First-principles data

the gas-phase dissociative ionization e⁻ + AlF3 → AlF2⁺ + F + 2 e⁻ by r2SCAN-D4//ωB97X-D3(BJ) (remark: not checked against measurements) => thermochemical threshold energy at 0 K 15.29 eV